Calculated properties

compound & space group & system & theory & remark & ΔE$_f$ [eV per atom] & experiment \\
\hline
Ga$_4$Te$_2$SeS & Cm & - & MACE-MPA-0+D3(BJ) (machine-learned potential) & - & -0.46 & - \\
Sr$_2$TiPbO$_6$ & P4mm & - & DFT (r2SCAN) & - & -2.63 & - \\
Rb$_2$N$_2$O$_3$Se$_3$ & Pm & - & SevenNet-l3i5 (machine-learned potential) & - & -0.45 & - \\
SiGeS$_2$Se$_2$ & P1 & - & PET-OMAD-S+D3(BJ) (machine-learned potential) & - & -0.44 & - \\
Pd4Te3S5 & R3 & - & DFT (PBE) & - & -0.18 & - \\
Ni$_6$CuAu$_5$ & Pmm2 & - & DFT-LDA & doubtful: it includes the strain energy of another functional's geometry & 0.27 & - \\
Mo$_3$AlC$_2$ & P6$_3$/mmc & - & PET-MAD-S 1.6 (machine-learned potential) & - & -0.11 & - \\
CdMgTe$_2$ & P3m1 & - & DFT (r2SCAN) & - & -0.81 & - \\
Sc$_4$Ga$_3$AlN$_8$ & Cm & - & DFT (PBEsol) & - & -1.25 & - \\
C54 titanium disilicide & - & - & WC & doubtful: it includes the strain energy of another functional's geometry & -0.63 & formation enthalpy -42.9 kcal/mol (298 K) \\
lead titanate & I4/mcm & - & DFT (PBE) & - & -2.29 & PbTiO3 (P4mm): formation enthalpy -1195 kJ/mol (298 K) \\
Be$_3$B$_2$O$_6$ & P4$_2$/mnm & - & PW91 & doubtful: it includes the strain energy of another functional's geometry & -2.47 & Be3B2O6 (phase not stated): formation enthalpy -3139.3 kJ/mol (298.15 K) \\
PbSiCTe & R3m & freestanding sheet, 1 ML & RPBE & doubtful: it includes the strain energy of another functional's geometry & 0.52 & - \\
RuNiAl$_2$ & P4/mmm & - & DFT (PBE) & - & -0.69 & - \\
TiMo2 & Fmmm & - & DFT (PBE) & - & -0.07 & - \\
Li$_2$ZnGe$_2$O$_6$ & P2 & - & RPBE & - & -1.65 & - \\